r2SCAN gives interstitial He atom at a coherent twin interface on the (111) plane of Ir (space group Fm-3m) a Q_Bader(He), lowest-energy fault site of -0.10 e, a distance between helium and its closest atom at the energetically most favorable site in the fault of 1.716 Å, a net atomic charge of He from Bader analysis, far from the fault of -0.10 e, a shortest bond length of He in the bulk-like region away from the fault of 1.756 Å and a ΔV_rel at a site remote from the fault plane of 7.6 Å³.

scalar-relativistic ωB97M-V predicts that the isolated neutral Sb–I diatomic system (head-on approach along the lowest potential curve found, at the stated c.m. energy) (remark: not checked against measurements) has a r_min at 1000 eV of 0.744 Å and a r_min at 3000 eV of 0.534 Å.

scalar-relativistic ωB97M-V predicts that the isolated neutral La–Ta diatomic system (head-on approach along the lowest potential curve found, at the stated c.m. energy) (remark: not checked against measurements) has a r_min at 1000 eV of 0.754 Å and a r_min at 3000 eV of 0.557 Å.

r2SCAN predicts that Al-terminated D513 Ni2Al3(0001) with a flat, clean surface (cleaved so that the top layer lies 1.44 Å above the next layer, (Al), 1×1 cell) (remark: not checked against measurements) has an electron interband reflection coefficient of 0.16.

optB88-vdW//PBE0-D3(BJ) predicts that the gas-phase reaction BH2N(CH3)2 → BN(CH3)2 + H2 (remark: not checked against measurements) has a ΔH_r(T = 298 K) of 302.4 kJ mol⁻¹.

r²SCAN+rVV10 predicts that an isolated slab of 7 cation layers cleaved from bulk rutile TiO2 (P42/mnm) along the (101) plane (nothing adsorbed on either face) (remark: not checked against measurements) has an interlayer separation Δz between cation planes 1 and 2 (plane 1 at the surface, two-face average) of 2.355 Å, an interlayer separation Δz between cation planes 2 and 3 (plane 1 at the surface, two-face average) of 2.550 Å and an interlayer separation Δz between cation planes 3 and 4 (plane 1 at the surface, two-face average) of 2.459 Å.

LAK on r²SCAN geometries predicts that an O atom (bonded to 1 In, 1 Ga and 2 Zn at 1.96 to 2.11 Å) in In-Ga-Zn oxide (amorphous, 2:2:1 metal atomic ratio) (pristine, quenched model 7) (remark: such values missed their lab check; a learned potential made the glass) has a C_Q(¹⁷O) of -1.54 MHz.

HSE06 predicts that a Tc-on-Zr substitution (Tc_Zr) in monoclinic ZrO2 (space group P2_1/c) (minimum-energy configuration at every charge state) (remark: the supercell may bias an open shell's anisotropy; not checked against measurements) has a lowest eigenvalue of the elastic dipole tensor in charge state +1, with the Fermi level at the VBM (positive for lattice expansion) of -11.0 eV, a middle of the three eigenvalues of the elastic dipole P, charge state q = +1, Fermi level pinned at the VBM, P > 0 for expansion of -8.5 eV and a maximum eigenvalue of the elastic dipole tensor P_ij for q = +1 and E_F = E_VBM (positive = expansive) of -5.3 eV.

r²SCAN-D4/SMD//B3LYP-D4 gives the reaction of HF with InCl2(SbH2)(H2O) in water to give InFCl2(H2O) and SbH3 (non-ionized species at 1 mol·L⁻¹ in pure water, solvent not modeled explicitly) (remark: checked against only a few measurements; the continuum hydrates HF too weakly) a Gibbs free energy change for the reaction at 25 °C of 30.9 kJ mol⁻¹.

transition-state theory with Eckart tunneling on PW6B95-D3(BJ)//ωB97X-D3(BJ) predicts that the gas-phase reaction SiCl3(CH2CH2CH3) + SiH3OH → SiCl2(OSiH3)(CH2CH2CH3) + HCl (second reactant: a molecular model of a lone silanol, in its smallest model; surface modeled: silica) (remark: not checked against measurements; part of the path wasn't followed, so the barrier may be higher) has a log10 k_HPL at 100 °C (k in cm³/molecule/s) of -24.1, a log10 k_HPL at 200 °C (k in cm³/molecule/s) of -22.3, a log10 k_HPL at 300 °C (k in cm³/molecule/s) of -21.1 and a log10 k_HPL at 400 °C (k in cm³/molecule/s) of -20.2.

PBE0-D3(BJ) predicts that the gas-phase reaction La(NMe2)3 → LaH(NMe2)2 + MeN=CH2 (remark: not checked against measurements) has a 298 K reaction enthalpy of 200.0 kJ mol⁻¹ and an entropy of reaction at 298 K and 1 bar of 178 J/(mol K).

PBEsol ΔSCF on r²SCAN+rVV10 geometries predicts that a surface Co atom (bonded to 7 Si, and to B of the adsorbate; 0.4 Å below the adsorbate-free surface's top heavy atom) beside reacted BF3 (split into BF2 (on Co) and F (on Si)) on CoSi2(111) (bare, Si-Co-Si termination) (at a coverage of 0.91/nm²) (remark: its lab check passed, but had no case like this; other products may be lower) has a Co 2p3/2 BE shift from the substrate signal of 0.03 eV.